Simulation summary

- a-InGaZnO4 obtained at a quenching rate of 270 K ps⁻¹, O atom (neighbours Ga at 1.90 Å (which has 3 O), Zn at 1.97 Å (5 O), Ga at 2.02 Å (4 O), In at 2.19 Å (6 O); 3.03 Å from the defect) at an O vacancy (charge +1; the missing O was bonded to 2 In and 1 Ga; nearest metals Ga at 1.8 Å, In at 2.0 Å, In at 2.5 Å, Ga at 3.5 Å and In at 3.5 Å): HSE06 on r2SCAN geometries (remark: a learned potential made the glass; this form is never the stable one in HSE06) net s spin on the atom (in its PAW sphere) 0.006 electrons, net p spin on the atom (in its PAW sphere) 0.041 electrons